First-principles data

crystal	symmetry	case	functional	remark	result
CaCuSb	P6₃/mmc, hexagonal	neutral Hᵢ, supercell size: 24 atoms	r²SCAN	doubtful: the average over energy may be far from the value at the Fermi level itself, and can even change the other way	density of states within about 0.4 eV of the Fermi energy 0.166 states/eV per atom
Cs₄RuO₄ (010)	C2/m, monoclinic	6.6 Å thick film	HISS	-	net magnetic moment μ 0.22 Bohr magnetons per atom
Ti₅TaN₆ (010)	C2/m, monoclinic	9.0 Å thick film	r2SCAN+D3(BJ)-ATM+SOC	-	E_vac − EF 2.89 eV
SrCu₂In₅	C2/m, monoclinic	-	r²SCAN	-	density of states within about 0.2 eV of the Fermi energy 0.293 states/eV per atom
BaCaCdPAs	Cmc21	(110) surface, 12.7 Å film	vdW-DF	-	ionization potential 2.62 eV
Ni₂InSn₂	-	(100) surface slab, ~9 Å thick ({100} of the parent tetragonal lattice), outermost Sn replaced by Si	GGA-PBEsol	-	E_vac − EF 4.67 eV
In2B2As3Sb	Cm	-	r²SCAN	-	density of states within about 0.2 eV of the Fermi energy 0.109 states/eV per atom
FePt₄Pd₄	I4/mmm, tetragonal	neutral V_Pd, supercell size: 27 atoms	GGA-PBEsol	-	average outward displacement of the defect's nearest neighbors -0.043 Å; largest displacement magnitude among host-lattice atoms 0.069 Å
KInSbH	R3m	(11-20) surface, 13.6 Å film	r2SCAN+D3(BJ)	-	EA 2.67 eV
Ni₂PO₅	Fddd, orthorhombic	As_P, 1 of 4 replaced	GGA-PBEsol	-	lattice parameter along the a axis 7.523 Å; b-axis lattice constant 7.563 Å; lattice parameter c 11.72 Å; doped-site bond distance d_avg, averaged over the 4 nearest neighbours 1.691 Å; relative variation of the volume per atom 2.120 %
NbV2C	Cmcm	W substituting for V, 1 in 12	r²SCAN	-	lattice parameter along the a axis 3.095 Å; b-axis lattice constant 8.919 Å; lattice parameter c 6.950 Å; doped-site bond distance d_avg, averaged over the 5 nearest neighbours 2.346 Å; relative variation of the volume per atom 1.264 %
Zn₂PbMnO₆	R3, rhombohedral	-	HLE16	doubtful	orientationally averaged effective hole mass (harmonic average) 3.986 m₀
cotunnite-type calcium difluoride	-	-	GGA-PBEsol	-	orientationally averaged effective hole mass (harmonic average) 2.153 m₀
BeHg3Te4	P-43m	-	r²SCAN	-	average volume per atom 31.8 Å³ per atom
TiNi₄Al₅	P4/mmm, tetragonal	-	LDA	-	density of states within about 0.2 eV of the Fermi energy 0.493 states/eV per atom
MgScGa	P-62m	(10-10) surface, 6.0 Å film	LDA	doubtful: it includes the strain energy of another functional's geometry	surface energy per unit area 1.47 J/m^2
CaNb2Ru3	P4/mmm	Zr substituting for Nb, 1 in 8	HISS	-	density of states within about 0.4 eV of the Fermi energy 0.154 states/eV per atom
TiW₂ (100)	I4/mmm, tetragonal	11.0 Å thick film	LDA	-	E_vac − EF 4.21 eV
FeBiO₄	I4₁md, tetragonal	neutral V_Bi, supercell size: 36 atoms	r2SCAN+rVV10	doubtful: the cells may be in different spin or electronic states, so their differences needn't come from the stated change	density of states within about 0.4 eV of the Fermi energy 0.149 states/eV per atom; near-EF spin polarization 2.83 %; total magnetization of the cell 20.05 Bohr magnetons; largest local spin magnetic moment μ_spin 3.145 Bohr magnetons
rock-salt strontium sulphide (001)	Fm3̄m, cubic	17.9 Å thick film	AM05	doubtful: it includes the strain energy of another functional's geometry	surface energy per unit area 0.43 J/m^2
CoTeBr	C2/m, monoclinic	2D sheet, 5L	HSE	-	EA 4.17 eV
Pd₇SnP₂Te₂	I4/mmm, tetragonal	-	r²SCAN	-	formation energy per atom -0.46 eV/atom
YPt₂Ge	Pnma, orthorhombic	Al_Ge, 1 of 8 replaced	HSE	-	substitution energy -0.61 eV
TaMoNiAl (110)	F4̄3m, cubic	6.5 Å thick film	HSE	-	theoretical bandgap energy 0.00 eV